optB88-vdW//rev-vdW-DF2 gives CH2C(N)N adsorbed on Ni/Si-terminated NiSi(111) (remark: the same calculation in rev-vdW-DF2 missed its lab check) a formation energy relative to CH4(g), NH3(g) and H2(g) of 2.03 eV.